{"compound": "monoclinic ZnGaInO4", "space_group": "P2/m, #10", "system": "Cr_Ga center, Ga and Zn ordered in rows, charge +1, spin 1, about Cs symmetry, nucleus: O with 1 Cr at 1.81 Å, 1 Ga at 1.95 Å and 1 Zn at 2.06 Å, 1.81 Å from the atom with the most spin, mean of 2 alike", "method": "r2SCAN on HSE06 geometries", "remark": "in a test radical the isotropic part was over 25% off the all-electron value", "a_iso(¹⁷O) [MHz]": -0.15, "¹⁷O axial hyperfine parameter b with A∥ = a + 2b [MHz]": -5.35}
{"compound": "the gas-phase dissociation TiCpCl2 → TiCpCl + Cl", "method": "ωB97M-V//ωB97X-D3(BJ)", "remark": "not checked against measurements", "dissociation energy at 0 K [eV]": 4.37}
{"compound": "SiMe2(NMe2)2 adsorbed on β-Si3N4(0001) with 6.0 F and 6.0 NH per nm²", "system": "non-dissociative adsorption, θ = 0.67 nm⁻²", "method": "r2SCAN+rVV10", "net charge of the adsorbed species by Bader partitioning [e]": 0.04, "adsorption-induced vacuum level shift [eV]": -0.19}
{"compound": "MnP-type PtSi(010)–Cl–MnP-type PtSi(010) junction with 7.5 Cl atoms per nm²", "system": "bottom-to-top order, close-packed directions parallel", "method": "DFT (PBEsol)", "remark": "the same calculation in r2SCAN missed its lab check; an idealized interface; the parted faces rebuild; a lower structure may exist", "smallest work of separation among the possible fracture planes [J/m2]": 0.25}